First-principles data

Within VASP (PBEsol), hexagonal 4H-SiC with Al at a doping level of 10^20.15 cm⁻³ (growth conditions: 2100 °C, anion share 1) is found to have a log10 of the holes per cm³ of 19.66, a log10 of the compensating charge per cm³ of 16.02 and a supersaturation of -0.472 eV.

Within VASP (PBEsol), ZnTe, doped with 10^19.7 cm⁻³ As, grown at 1000 °C with anion share 0.2 is found to have a log10 of the holes per cm³ of 19.70, an acceptor level of 0.0447 eV, a log10 of the compensating charge per cm³ of 15.29, a log10 of the solubility per cm³ of 20.49 and a supersaturation of -0.461 eV.

Within VASP (PBEsol with hybrid band edges), WS$_2$ grown in a hydrogen ambient (10^0 bar, 1100 °C, anion share 0.8) with Nb at a doping level of 10^20.7 cm⁻³ (remark: hydrogen from H2 or its compound with the anion, whichever gives it the lower chemical potential) is found to have a log10 of the holes per cm³ of 20.70, an acceptor level of 0.186 eV, a log10 of the solubility per cm³ of 20.50 and a supersaturation of 0.140 eV.

10^18.8 cm⁻³ Na-doped SnS from growth at 275 °C and anion share 1 was studied in VASP (PBEsol with hybrid band edges), where its log10 of the holes per cm³ equals 18.80, its log10 of the solubility per cm³ equals 19.61 and its supersaturation equals -0.192 eV.

Within VASP (PBEsol with hybrid band edges), Ge:Ga (N_Ga = 10^20.17 cm⁻³, T$_{growth}$ = 900 °C) is found to have a log10 of the holes per cm³ of 20.17, an acceptor level of 0.00817 eV, a log10 of the solubility per cm³ of 20.67 and a supersaturation of -0.364 eV.

Within VASP (PBEsol), Si:Ga (N_Ga = 10^18.7 cm⁻³, T$_{growth}$ = 450 °C) is found to have a log10 of the holes per cm³ of 18.70, a log10 of the solubility per cm³ of 18.44 and a supersaturation of 0.0588 eV.

Within our DFT code (r²SCAN), 10^20.32 cm⁻³ Nb-doped WSe$_2$ from growth at 1100 °C and anion share 0.85 is found to have a log10 of the holes per cm³ of 20.32, an acceptor level of 0.0823 eV, a log10 of the solubility per cm³ of 20.96 and a supersaturation of -0.406 eV.